First-principles data

amorphous Si₂N₂O with NH₂ (1.7 nm⁻²), OH (3.4 nm⁻²) and NH (3.4 nm⁻²), after adsorption of HCl at 3.4 nm⁻² (simulation cell with a 1.18 nm² cross-section parallel to the surface) was studied in r2SCAN+rVV10 (remark: a rebuilt layer, which a real surface needn't reach; from a provisional projection; one patch of a glass that a learned potential made; the starting surface has a lower form), where its mean H-N ICOHP (added H bonded to 1 N) equals -8.37 eV and its mean H-N bond order ICOBI (added H bonded to 1 N) equals 0.77.